Simulation summary

Formula	Space group	Case	Theory	Remark	Electronic DOS in a window of about ±0.2 eV centered on the Fermi energy [states/eV per atom]
hexagonal ZrSeTe	P6₃mc	same cell size and shape as MoSeTe	optB88-vdW	-	0.912
hexagonal MoReS₄	P6̄m2	under 2 GPa	rev-vdW-DF2	-	0.563
rhombohedral ordered Ge₀.₂Si₀.₈C	R3m	under 0.5 GPa	GFN1-xTB (tight binding)	-	0.193
hexagonal Ni₂In	-	under 4 GPa	PBE	doubtful	0.637